| Compound | Symmetry | Case | Functional | Result |
|---|---|---|---|---|
| Li3LaBi2 | P-3m1 | holes | HSE06+SOC | Seebeck coefficient at 600 K (doping 1e+18 per cm³) -16 μV/K; Seebeck coefficient at 600 K (doping 1e+19 per cm³) -12 μV/K; Seebeck coefficient at 600 K (doping 1e+20 per cm³) 34 μV/K; Seebeck coefficient at 600 K (doping 1e+21 per cm³) 41 μV/K |
| CuSe3ThTl | Cmcm, #63 | - | r²SCAN and r²SCAN+rVV10 | electronic permittivity 7.75; ionic permittivity 10.9; refractive index 2.78; birefringence 0.263; reflectance below the gap 0.222; electronic polarisability 26.7 Å³ per formula unit |
| TaNbC2 | P4/mmm | - | PBEsol+SOC | plasma energy 7.8 eV; root mean square Fermi speed 0.87 ×10⁶ m/s; states of both spins at Fermi level 0.33 per eV per atom; electron phonon coupling lambda 0.77; transport electron phonon coupling 1.00; phonon energy below which half of the transport coupling lies 21 meV |
| As2BaSrZn | Cmc21, #36 | holes in the valence band | HSE06+SOC | Seebeck coefficient at 300 K (doping 1e+18 per cm³) 402 μV/K; Seebeck coefficient at 300 K (doping 1e+19 per cm³) 218 μV/K; Seebeck coefficient at 300 K (doping 1e+20 per cm³) 103 μV/K; Seebeck coefficient at 300 K (doping 1e+21 per cm³) 33 μV/K |
| AsCrSe3 | Pnma, #62 | at 600 K | r²SCAN+rVV10 | cubic forces at classical thermal displacements percent of harmonic 24; four phonon percent of heat carrying phonons scattering 15; tunnelling percent of conductivity 9 |
| Gd2O9W2 | P21/c, #14 | - | r2SCAN | vibrational free energy (50 K) 68 meV/atom; vibrational free energy (100 K) 66 meV/atom; vibrational free energy (200 K) 56 meV/atom; vibrational free energy (298 K) 38 meV/atom; vibrational free energy (600 K) -51 meV/atom; vibrational free energy (1000 K) -225 meV/atom |
| Cu2Ga2S3Se | C2, #5 | at 600 K | r2SCAN | frequency below which heat is carried in 100 nm grains (50%) 47 cm-1; frequency below which heat is carried in 100 nm grains (90%) 93 cm-1 |
| MgSb4Se7 | C2/m, #12 | - | HSE06+SOC | undoped Seebeck coefficient (300 K) -330 μV/K; undoped Seebeck coefficient (600 K) -246 μV/K; undoped Seebeck coefficient (900 K) -188 μV/K |